With DFT-LDA, we obtain for Ni3O8Pb2Zr2 (I4/mmm, no. 139) (remark: doubtful: it includes the strain energy of another functional's geometry) a formation energy from the elements of -1.87 eV atom⁻¹.